tetragonal BaNi₂P₄, neutral phosphorus monovacancy, P-rich / r2SCAN meta-GGA / defect formation energy (no ionic relaxation): 2.46 eV / change in net magnetisation: 0.0 μ_B
trigonal BiTe (P3̄m1), neutral tellurium monovacancy, site 2d at 1/3 2/3 0.06, Te-rich / r2SCAN+rVV10 / defect formation energy (no ionic relaxation): 1.92 eV / change in net magnetisation: 0.0 μ_B